Computed values

Co2 Fe2 Mn3 (No. 166) | MACE-MPA-0 (machine-learned potential) | C44: 73.00 GPa | ν_VRH: 0.256 | aggregate compressional wave velocity V_P: 5.341 km s⁻¹ | shear sound speed (polycrystalline): 3.058 km s⁻¹ | Debye temperature derived from elastic moduli: 459.1 K
Al3 Cu2 Rh1 Zr3 (No. 157), neutral missing Al atom, 27-atom cell | r²SCAN | DOS within ~0.4 eV of E_F: 0.680 states/eV per atom
Ba5 Bi2 O2 (No. 123), Se on the Bi site (12-fold site), 1 in 8 | TM (remark: doubtful: the moment doesn't fit the electron count, so bands are partly filled on this k-mesh) | net magnetic moment of the simulation cell (spin only): 0.749 Bohr magnetons | largest atomic spin magnetic moment: 0.016 Bohr magnetons
Al2 Pd9 V1 (No. 123), Co on the Pd site (site 1 of 4), 1 in 36 | r²SCAN | lattice constant a: 3.868 Å | c lattice constant: 11.55 Å | ⟨d_NN⟩ (dopant site, 12-fold coordination): 2.682 Å | relative change in volume per atom: -0.172 %
La2 O6 Pt1 Zn1 (No. 14), (010)-oriented surface, 11.4 Å film | HSE | electron affinity (EA): 4.3 eV
kusachiite (Bi2CuO4), Sb on the Bi site, 1 in 8 | r2SCAN+rVV10 (remark: not the ground state) | net magnetic moment of the simulation cell (spin only): 4 Bohr magnetons | largest atomic spin magnetic moment: 0.636 Bohr magnetons
beta-MgMoO4 | WC (remark: doubtful: it includes the strain energy of another functional's geometry) | formation energy: -2.3 eV per atom; vs measured: formation enthalpy = -1401.2 kJ/mol (298 K)
Hf1 P6 Zr5 (No. 12) | HSE | DOS within ~0.4 eV of E_F: 0.431 states/eV per atom